Calculated properties

DFT (r2SCAN) gives HfNb3C4 (C2/m) a shear modulus of 210 GPa and a Young's modulus of 510 GPa.
r2SCAN+rVV10 predicts that AuBa8Bi5 (I-4) has a shear modulus of 15 GPa and a Young's modulus of 39 GPa.
DFT (PBEsol) gives AlZr3N2 (P63/mmc) a shear modulus of 117 GPa and a Young's modulus of 287 GPa.
r2SCAN+U predicts that Lu2O6W (P2/c) has a shear modulus of 86 GPa and a Young's modulus of 222 GPa.
DFT (r2SCAN) predicts that Ge24SbSc4V23 (C2) has a shear modulus of 95 GPa and a Young's modulus of 231 GPa.
r2SCAN+rVV10 predicts that Ge2STe (R3m) has a shear modulus of 24 GPa and a Young's modulus of 60 GPa.
DFT (r2SCAN) gives Zr4Fe4Ge7 (I4/mmm) a shear modulus of 86 GPa and a Young's modulus of 214 GPa.
r2SCAN+rVV10 predicts that AuSb3 (R-3m) has a shear modulus of 32 GPa and a Young's modulus of 85 GPa.
DFT (r2SCAN) gives CaDy3Mn4Si4 (P4mm) a shear modulus of 57 GPa and a Young's modulus of 138 GPa.
r2SCAN+rVV10 predicts that BaV2O6 (C222) has a shear modulus of 26 GPa and a Young's modulus of 68 GPa.
DFT (r2SCAN) gives N3TaZn2 (P6_3mc) a shear modulus of 61 GPa and a Young's modulus of 162 GPa.
DFT (r2SCAN) predicts that Ca2Eu2In2N (I41/amd) has a shear modulus of 32 GPa and a Young's modulus of 78 GPa.